When one Sn adatom at the triangular-microfaceted B step of the Ti(0001) surface is calculated with transition-state theory on PBEsol (remark: the same calculation in r2SCAN+rVV10 missed its lab check on barriers; the adatom is metastable, as it's lower once it enters or rearranges the surface; only a scale, as the barrier is under 3 kT), the periphery-diffusion hopping rate per path along the foot of the step at 100 °C is 9.5e+10 s⁻¹, the periphery-diffusion hopping rate per path along the foot of the step at 250 °C is 2.2e+11 s⁻¹ and the periphery-diffusion hopping rate per path along the foot of the step at 400 °C is 3.5e+11 s⁻¹.
We ran transition-state theory on PBEsol on one Hf adatom at the triangular-microfaceted B step of the Pt(111) surface (remark: the same calculation in r2SCAN+rVV10 missed its lab check on barriers; the adatom is metastable, as it's lower once it enters or rearranges the surface) and found that its periphery-diffusion hopping rate per path along the foot of the step at 25 °C is 13 s⁻¹, its periphery-diffusion hopping rate per path along the foot of the step at 100 °C is 2200 s⁻¹, its periphery-diffusion hopping rate per path along the foot of the step at 250 °C is 770000 s⁻¹ and its periphery-diffusion hopping rate per path along the foot of the step at 400 °C is 2e+07 s⁻¹.
When the Bi monomer at an A step (square microfacet) on Rh(111) is calculated with transition-state theory on RPBE with PBEsol's prefactor (remark: the same calculation in r2SCAN+rVV10 missed its lab check on barriers), the periphery-diffusion hopping rate per path along the foot of the step at 25 °C is 370000 s⁻¹, the periphery-diffusion hopping rate per path along the foot of the step at 100 °C is 8.4e+06 s⁻¹, the periphery-diffusion hopping rate per path along the foot of the step at 250 °C is 2.9e+08 s⁻¹ and the periphery-diffusion hopping rate per path along the foot of the step at 400 °C is 2.1e+09 s⁻¹.
When a single Al adatom at an Ti-substituted A-type step of Al(111), with every second edge atom replaced by Ti is calculated with transition-state theory on PBEsol (remark: the same calculation in r2SCAN+rVV10 missed its lab check on barriers; the added element's arrangement is assumed), the periphery-diffusion hopping rate per path along the foot of the step at 25 °C is 71 s⁻¹, the periphery-diffusion hopping rate per path along the foot of the step at 100 °C is 11000 s⁻¹, the periphery-diffusion hopping rate per path along the foot of the step at 250 °C is 3.6e+06 s⁻¹ and the periphery-diffusion hopping rate per path along the foot of the step at 400 °C is 8.9e+07 s⁻¹.
When a single Co adatom at a close-packed step of Pd(100) is calculated with transition-state theory on r2SCAN+rVV10 with PBEsol's prefactor (remark: this method missed its lab check on barriers; the slab's magnetism may be an artefact), the periphery-diffusion hopping rate per path along the foot of the step at 25 °C is 280 s⁻¹, the periphery-diffusion hopping rate per path along the foot of the step at 100 °C is 33000 s⁻¹, the periphery-diffusion hopping rate per path along the foot of the step at 250 °C is 7.6e+06 s⁻¹ and the periphery-diffusion hopping rate per path along the foot of the step at 400 °C is 1.5e+08 s⁻¹.
When one Zn adatom at the triangular-microfaceted B step of the Ir(111) surface is calculated with transition-state theory on r2SCAN+rVV10 (remark: this method missed its lab check on barriers; the program warned about an electronic state), the periphery-diffusion hopping rate per path along the foot of the step at 25 °C is 1.6e+07 s⁻¹, the periphery-diffusion hopping rate per path along the foot of the step at 100 °C is 1.7e+08 s⁻¹, the periphery-diffusion hopping rate per path along the foot of the step at 250 °C is 2.5e+09 s⁻¹ and the periphery-diffusion hopping rate per path along the foot of the step at 400 °C is 1.1e+10 s⁻¹.